Computed values

compound, case, functional, remark, result
"GeH3-H oxidation at the Ge-H bond (oxidant: AcOOH, solvent: water)", "3 further explicit waters, etchant at 1 mol/L, one-step oxidation", r2SCAN-D4/SMD//B3LYP-D4, "this method missed its lab check; B3LYP-D4 and ωB97M-V disagree, so the saddle may be misplaced; ωB97M-V's barriers for Ge and SiGe are far above those from measured etch rates", "Gibbs energy barrier at 25 °C (largest rise from the reactants or any minimum reached first) 71.7 kJ/mol; log10 of the Eyring rate per bond in s⁻¹ (25 °C, 1 mol/L of etchant) 0.2"
Si-O bond breaking by F⁻(aq) in SiO2 modeled as a SiF3-OSi(OSiH3)3 cluster, "3 further explicit waters, etchant at 1 mol/L, associative path", LC-ωPBE-D3(BJ)/SMD//B3LYP-D4, this method missed its lab check, "Gibbs energy barrier at 25 °C (largest rise from the reactants or any minimum reached first) 41.6 kJ/mol; log10 of the Eyring rate per bond in s⁻¹ (25 °C, 1 mol/L of etchant) 5.5"
aqueous cleavage of the Ge-Ge bond of GeH3-GeH3 (a cluster model of germanium) by water, "3 further explicit waters, in pure water, an alternative to the lowest path found, direct path with no adduct", r2SCAN-D4/SMD//B3LYP-D4, this method missed its lab check; ωB97M-V's barriers for Ge and SiGe are far above those from measured etch rates, Gibbs energy barrier at 25 °C (largest rise from the reactants or any minimum reached first) 157.1 kJ/mol
acid hydrolysis of the Ge–O bond in Ge(OH)2F-OSiH3 (a cluster model of SiGe oxide) with aqueous H3O⁺, "3 further explicit waters, etchant at 1 mol/L, associative path", LC-ωPBE-D3(BJ)/SMD//B3LYP-D4, "this method missed its lab check; probably too high, as the hydronium must stay beside the bond", "Gibbs energy barrier at 25 °C (largest rise from the reactants or any minimum reached first) 57.4 kJ/mol; log10 of the Eyring rate per bond in s⁻¹ (25 °C, 1 mol/L of etchant) 2.7"
Zr–O bond cleavage in ZrF3-OZr(OH)3 (a cluster model of ZrO2) by H3PO4 in aqueous solution, "3 further explicit waters, etchant at 1 mol/L, an alternative to the lowest path found, a path on which the metal first binds the new group", ωB97M-V/C-PCM//B3LYP-D4, "this method missed its lab check; the metal has fewer neighbors than in many solids, so may react far more easily than its film; the metal may hold too few waters; ωB97M-V's barriers on metals are below measured ones; forms with a further bridge, which can be much lower, were left out", Gibbs energy barrier at 25 °C (largest rise from the reactants or any minimum reached first) 89.4 kJ/mol
"GeH2(OH)-SiH3 + HO2⁻ reaction in aqueous solution (Ge–Si bond oxidation, SiGe cluster model)", "3 further explicit waters, etchant at 1 mol/L, multistep oxidation", LC-ωPBE-D3(BJ)/SMD//B3LYP-D4, this method missed its lab check; ωB97M-V's barriers for Ge and SiGe are far above those from measured etch rates, "Gibbs energy barrier at 25 °C (largest rise from the reactants or any minimum reached first) 59.0 kJ/mol; log10 of the Eyring rate per bond in s⁻¹ (25 °C, 1 mol/L of etchant) 2.5"
the aqueous cleavage of the Si-N bond of Si(NHSiH3)2(OH)-NHSiH3 (a cluster model of silicon nitride) by HF2⁻, "3 further explicit waters, etchant at 1 mol/L, an alternative to the lowest path found, associative path", ωB97M-V/SMD//B3LYP-D4, this method missed its lab check; ωB97M-V's Si-N barriers are far below those from measured etch rates, Gibbs energy barrier at 25 °C (largest rise from the reactants or any minimum reached first) 64.2 kJ/mol
Si-H oxidation in Si(GeH3)(SiH3)(OH)-H (SiGe model cluster) by CH3COOOH(aq), "3 further explicit waters, etchant at 1 mol/L, multistep oxidation", ωB97M-V/SMD//B3LYP-D4, this method missed its lab check, "Gibbs energy barrier at 25 °C (largest rise from the reactants or any minimum reached first) 101.9 kJ/mol; log10 of the Eyring rate per bond in s⁻¹ (25 °C, 1 mol/L of etchant) -5.1; log10 of the second-order Eyring rate constant per bond in L mol⁻¹ s⁻¹ (25 °C, dilute limit) -5.1"
Si-Si bond cleavage in Si(SiH3)F2-SiH3 (a cluster model of silicon) by F⁻ in aqueous solution, "3 further explicit waters, etchant at 1 mol/L, an alternative to the lowest path found, associative path", LC-ωPBE-D3(BJ)/SMD//B3LYP-D4, "this method missed its lab check; rough, as a constrained structure stands in for a saddle", Gibbs energy barrier at 25 °C (largest rise from the reactants or any minimum reached first) 77.4 kJ/mol
Si–N bond cleavage by aqueous H2PO4⁻ in the silicon nitride cluster model Si(NHSiH3)2(OH)-NHSiH3, "3 further explicit waters, etchant at 1 mol/L, an alternative to the lowest path found, associative path", r2SCAN-D4/SMD//B3LYP-D4, this method missed its lab check; ωB97M-V's Si-N barriers are far below those from measured etch rates, Gibbs energy barrier at 25 °C (largest rise from the reactants or any minimum reached first) 54.6 kJ/mol
cleavage of the Si(OH)-Si bond beneath the dimer of the H-capped Si9 cage model of Si(100) by HF2⁻ in water, "3 further explicit waters, etchant at 1 mol/L, associative path", PBE0-D3(BJ)/SMD//B3LYP-D4, this method missed its lab check, "Gibbs energy barrier at 25 °C (largest rise from the reactants or any minimum reached first) 62.8 kJ/mol; log10 of the Eyring rate per bond in s⁻¹ (25 °C, 1 mol/L of etchant) 1.8"
HF attack on Si(OH)3-CH2SiH3 (a cluster representing SiC or SiCO) in water leading to Si–C cleavage, "2 further explicit waters, etchant at 1 mol/L, dissociative path", ωB97M-V/C-PCM//B3LYP-D4, this method missed its lab check, "Gibbs energy barrier at 25 °C (largest rise from the reactants or any minimum reached first) 164.3 kJ/mol; log10 of the Eyring rate per bond in s⁻¹ (25 °C, 1 mol/L of etchant) -16.0"
wet-chemical oxidation of the germanium–silicon bond in GeHF2–SiH3 (SiGe cluster model) by aqueous peracetic acid, "3 further explicit waters, etchant at 1 mol/L, an alternative to the lowest path found, multistep oxidation", ωB97M-V/SMD//B3LYP-D4, this method missed its lab check; ωB97M-V's barriers for Ge and SiGe are far above those from measured etch rates, Gibbs energy barrier at 25 °C (largest rise from the reactants or any minimum reached first) 83.8 kJ/mol
aqueous Al-O scission with OH⁻ as the etching species (AlF2(H2O)-OAl(OH)2(H2O) cluster for Al2O3), "3 further explicit waters, etchant at 1 mol/L, hydrolysis", PBE0-D3(BJ)/SMD//B3LYP-D4, "this method missed its lab check; the metal has fewer neighbors than in many solids, so may react far more easily than its film; the metal may hold too few waters; ωB97M-V's barriers on metals are below measured ones; forms with a further bridge, which can be much lower, were left out", "Gibbs energy barrier at 25 °C (largest rise from the reactants or any minimum reached first) 20.7 kJ/mol; log10 of the Eyring rate per bond in s⁻¹ (25 °C, 1 mol/L of etchant) 9.2"
"aqueous cleavage of the In-O bond of In(OH)2(H2O)-OZn(OH)(H2O)2 (a cluster model of an oxide of In, Ga, Zn or Sn, such as IGZO or ITO) by H2O2 (keeping its O-O bond)", "3 further explicit waters, etchant at 1 mol/L, a path on which the metal first binds the new group", r2SCAN-D4/SMD//B3LYP-D4, "this method missed its lab check; the metal has fewer neighbors than in many solids, so may react far more easily than its film; the metal may hold too few waters; ωB97M-V's barriers on metals are below measured ones; forms with a further bridge, which can be much lower, were left out", "Gibbs energy barrier at 25 °C (largest rise from the reactants or any minimum reached first) 44.6 kJ/mol; log10 of the Eyring rate per bond in s⁻¹ (25 °C, 1 mol/L of etchant) 5.0"
aqueous cleavage of the Si-O bond of Si(OH)3-OSi(OH)3 (a cluster model of SiO2) by water (helped by NH4⁺), "3 further explicit waters, etchant at 1 mol/L, associative path", PBE0-D3(BJ)/SMD//B3LYP-D4, this method missed its lab check, "Gibbs energy barrier at 25 °C (largest rise from the reactants or any minimum reached first) 79.4 kJ/mol; log10 of the Eyring rate per bond in s⁻¹ (25 °C, 1 mol/L of etchant) -1.1"